Crystal, Symmetry, Method, Remark, Magnetic moment per atom [μ_B/atom]
GaB, Cccm, r²SCAN, -, 0.00
NiGe2O6, P42/mnm, r2SCAN+U, -, 0.00
FeCrO3, No. 12, r2SCAN+U, -, 0.00
MnRu3Si6, No. 116, r²SCAN, -, 0.00
Be4SnS4, No. 6, r2SCAN+rVV10, -, 0.00
NbCrPt5, P4/nmm, r²SCAN, -, 0.00
Y2MgC2, I4/mmm, r²SCAN, the magnetic order is undecided, 0.09
Li4Zn7CoMo8Re4O48, No. 160, r2SCAN+U, the magnetic order is undecided, 0.04